{"compound": "P63/mcm Hf5Ge3(10-10) on F-43m ZnS(110)", "method": "r2SCAN+rVV10", "remark": "this method failed a lab check: work of separation", "work of separation [J/m²]": 2.53}
{"compound": "GaAs(110) [F-43m] with a SnF4(001) [I4/mmm] overlayer, lattice match 2", "method": "r2SCAN+rVV10", "work of separation [J/m²]": 0.181, "shortest distance across [Å]": 2.94, "interface dipole [eV]": 1.84}